DFT results

Within ωB97X-D3(BJ), gaseous Co(Si(OH)3)2Cp(CO) is found to have a dipole moment of 2.02 D.
gaseous Mo(SiHCl2)Cp(CO)2 was studied in ωB97X-D3(BJ), where its dipole moment equals 3.72 D.
gaseous RuH(dmbd)(PH2)(CO)2 (dmbd: 2,3-dimethylbutadiene) was studied in ωB97X-D3(BJ) (remark: a species has a lower, rearranged form), where its dipole moment equals 4.48 D.
gaseous NiBrCl was studied in ωB97X-D3(BJ), where its dipole moment equals 0.29 D.
Within ωB97X-D3(BJ), gaseous Ti(N(CH3)2)2Cl is found to have a dipole moment of 3.63 D.
Within ωB97X-D3(BJ), gaseous Ta(CH3)Cl2F2 is found to have a dipole moment of 1.57 D.
Within ωB97X-D3(BJ), gaseous RuCl2F3 is found to have a dipole moment of 1.41 D.
Within ωB97X-D3(BJ), gaseous MoH(EtCp)2(HCOO) is found to have a dipole moment of 3.77 D.
gaseous Al2(C5H10N)2(Me)4 (C5H10N has SMILES [NH-]C1CCCC1) (from the P41212 crystal, 4 f.u. per primitive cell) was studied in rev-vdW-DF2, where its dipole moment equals 0.20 D, its lowest harmonic vibrational wavenumber equals 25 cm^-1, its d_avg(Al–C) equals 1.975 Å and its d_avg(Al–N) equals 1.975 Å.
gaseous Re(SiH3)Cl4 was studied in ωB97X-D3(BJ), where its dipole moment equals 1.48 D.
gaseous Ta((CH3)3CN)(N(CH3)2)2(OOH) was studied in ωB97X-D3(BJ), where its dipole moment equals 2.39 D.
Within ωB97M-V without VV10//ωB97X-D3(BJ), gaseous Zr(NHtBu)(OMe)3 (name: (tert-butylamido)trimethoxozirconium) is found to have a dipole moment of 0.15 D.
gaseous MoO(SiH3O)(SiH3)(acac)2 (acac: acetylacetonate) was studied in ωB97X-D3(BJ) (remark: a species has a lower, rearranged form), where its dipole moment equals 1.87 D.
Within ωB97X-D3(BJ), gaseous IrOCl(CO)3 (remark: a species has a lower, rearranged form) is found to have a dipole moment of 6.50 D.
gaseous WO2(OtBu)2 (name: bis(tert-butoxo)dioxotungsten) was studied in ωB97M-V without VV10//ωB97X-D3(BJ), where its dipole moment equals 4.70 D.
gaseous Ti(CH3N(CH3)NH)(N(CH3)2)3 was studied in ωB97X-D3(BJ), where its dipole moment equals 2.02 D.
gaseous Al2Co(acac)4(OiPr)4 (from the crystal, s.g. C2/c, 2 f.u./primitive cell) was studied in rev-vdW-DF2, where its dipole moment equals 0.00 D, its d_avg(Al–O) equals 1.900 Å and its d_avg(Co–O) equals 1.953 Å.
gaseous Mn(HCOO)Cp was studied in ωB97X-D3(BJ), where its dipole moment equals 0.43 D.
Within ωB97X-D3(BJ), gaseous SiI3N(CH3)2 is found to have a dipole moment of 2.27 D.
gaseous Ho(C12H19N2)3 (C12H19N2 has SMILES CC(C)N=C(C#CC1CC1)[N-]C(C)C) (from the crystal with space group P-1, 2 formula units per primitive cell, an ordered model of a disordered crystal) was studied in rev-vdW-DF2, where its dipole moment equals 1.33 D and its d_avg(Ho–N) equals 2.355 Å.
Within ωB97X-D3(BJ), gaseous Hf(CH3CH(CH3)O)F3 is found to have a dipole moment of 3.36 D.
gaseous Ti(NH2)3Br was studied in ωB97X-D3(BJ), where its dipole moment equals 3.29 D.
Within rev-vdW-DF2, gaseous ErB6C6H36N3, the monomer of Er2(C2H12B2N)6 (C2H12B2N has SMILES [BH3-][N+]([BH3-])(C)C) (from the crystal with space group Pna21, 4 formula units per primitive cell, an ordered model of a disordered crystal) is found to have a dipole moment of 0.02 D.
Within rev-vdW-DF2, gaseous ZnC12H28O4P2Se4, the monomer of Zn2(C6H14O2PSe2)4 (C6H14O2PSe2 has SMILES CC(C)OP(=[Se])([Se-])OC(C)C) (from the crystal, s.g. C2/c, 2 f.u./primitive cell) is found to have a dipole moment of 0.05 D.
Within ωB97X-D3(BJ), gaseous Mo(SiCl3)Br3 is found to have a dipole moment of 2.17 D.
gaseous Cu(acac)(CH3) (acac: acetylacetonate) was studied in ωB97X-D3(BJ), where its dipole moment equals 2.66 D.
gaseous W(OH)3F3 was studied in ωB97X-D3(BJ), where its dipole moment equals 2.27 D.
gaseous TaH3CpCl was studied in ωB97X-D3(BJ), where its dipole moment equals 3.97 D.
gaseous BMe2(dmae) (name: (2-dimethylaminoethoxy)dimethylborane) was studied in ωB97M-V without VV10//ωB97X-D3(BJ), where its dipole moment equals 4.93 D.
Within ωB97X-D3(BJ), gaseous GeH(OH)3 is found to have a dipole moment of 1.49 D.
gaseous Li2(C11H26N3)2 (C11H26N3 has SMILES CN(C)CCN(C)CC[N-]C(C)(C)C) (derived from the crystal (space group P21/c, 4 formula units per primitive cell), ordered approximation to a disordered crystal) was studied in rev-vdW-DF2, where its dipole moment equals 0.57 D, its mean d(Li···Li), bridged equals 2.414 Å and its d_avg(Li–N) equals 2.066 Å.
Within ωB97X-D3(BJ), gaseous Sc(N(CH3)2)2(CH3O) is found to have a dipole moment of 0.24 D.